When S2Te (R-3m, no. 166) is calculated with HSE06+D3, the electronic dielectric constant is 14.42, the lowest optical phonon frequency at Γ is -68 cm-1 and the maximum zone-center phonon frequency with LO-TO splitting is 319 cm-1.

We ran HSE06+D3 on HgI (P63/mmc, no. 194) and found that its formation enthalpy is -0.27 eV/atom. Experimentally, Hg2I2 (I4/mmm) has a formation enthalpy of -28.91 kcal/mol (298 K).

When C3Cl2Li6 (P21/c, no. 14) is calculated with DFT-HSE06, the magnetic moment is 0.00 Bohr magnetons per atom.

When beta-AlCuO2 is calculated with DFT-r2SCAN, the magnetic moment is 0.00 Bohr magnetons per atom.

We ran DD-RSH-CAM with spin-orbit coupling on BGaO3 (Cmcm, no. 63) and found that its offset of the lowest direct gap above the band gap calculated with DD-RSH-CAM is 0.21 eV.

When a (120) slab of orthorhombic S2Si is calculated with r2SCAN+rVV10, the E_surf is 0.12 J/m².

When a (010) slab of STe2Zn3 (Cc, no. 9) is calculated with DFT-r2SCAN, the E_surf is 0.35 J/m².

When AlBiTeZn (R3m, no. 160) (temperature: 300) is calculated with Boltzmann equation in PET-MAD, on a structure that the potential relaxed and DFT didn't, the isotropic average of the lattice thermal conductivity κl at 300 K from MLP-based BTE calculations is 12.83 W/(m·K), the lattice thermal conductivity (LTC) along the highest-LTC direction, MLFF-based BTE, 300 K is 13.05 W/(m·K), the LTC in the most thermally resistive direction at 300 K from the phonon Boltzmann equation with MLIP force constants is 12.39 W/(m·K), the κL,max/κL,min at 300 K (MLIP, BTE) is 1.05, the direction-averaged LTC in the isotopically pure limit at 300 K (MLP-based phonon BTE) is 13.03 W/(m·K) and the mean ratio of phonon linewidth to phonon frequency at 300 K from the Boltzmann equation with MLIP force constants is 0.76 %.

When OS3Zr2 (P21/m, no. 11) is calculated with DFT-HSE06, the smallest vertical energy difference, up to 5 eV, between the electron band and the next band near the conduction band edge in HSE06 is 0.00 eV and the limited electron density-of-states effective mass (HSE06) is 1.11 m₀.

We ran DFT-r2SCAN on MnS2Zn (P-4m2, no. 115) and found that its formation enthalpy is -1.05 eV/atom.

We ran DFT-HSE06 on Ge9O3N10 (P21/m) and found that its theoretical energy gap is 3.75 eV.

We ran Boltzmann equation in r2SCAN+rVV10 on MgAlAsSe (Pmn21) (temperature: 300) and found that its average lattice thermal conductivity at 300 K from the Boltzmann transport equation with r2SCAN is 22.23 W/(m·K), its lattice thermal conductivity along the least conductive direction at 300 K (dispersion-corrected r2SCAN) is 17.8 W/(m·K), its max/min LTC anisotropy at 300 K (DFT-r2SCAN + BTE) is 1.53, its mean phonon Γ/ω at 300 K (r2SCAN BTE) is 0.52 % and its coherence fraction κC/(κP + κC) at 300 K from r2SCAN BTE calculations is 0.25 %.